Calculated properties

compound  space group  case  method  remark  formation energy [eV per atom]
CuZnTlSb2  Pmmm  -  DFT (PBEsol)  doubtful: it includes the strain energy of another functional's geometry  0.2
In3GaTe4  I-42m  -  PET-MAD-S 1.6 (machine-learned potential)  -  -0.4
SnGe2SiO8  Cmm2  -  optB86b-vdW  doubtful: it includes the strain energy of another functional's geometry  -2.0
NbWSe4  -  two-dimensional structure  DFT (PBEsol)  -  -0.7
WMoP2As2  Cm  -  DFT (PBEsol)  -  -0.3
GaSbO4  P3_121  -  DFT-LDA  doubtful: it includes the strain energy of another functional's geometry  -1.4
NaSrLaTeO6  F-43m  -  SevenNet-0 (machine-learned potential)  -  -2.2
SrSc2TiO6  Imm2  -  MACE-MPA-0+D3(BJ) (machine-learned potential)  -  -3.4
MgCdSn2O6  R3  -  DFT (PBEsol)  -  -1.9
Cd3Cr2Si4O14  C2  -  PBE+U  -  -2.4
TaV3C4  Pm-3m  -  MACE-MPA-0 (machine-learned potential)  -  -0.5
ZrGeSi2O8  P3m1  -  SCAN  doubtful: it includes the strain energy of another functional's geometry  -2.7
HfWO5  C2/m  Cm order with 86% unlike pairs  DFT (r2SCAN)  doubtful: it includes the strain energy of another functional's geometry  -2.9
TlMnHfF7  Cmcm  -  PBE+U  -  -3.4
NbTe2  Pa-3  -  PBE+D3(BJ)  -  0.0
InGa3AlPAs4  Cm  -  DFT (PBEsol)  -  -0.3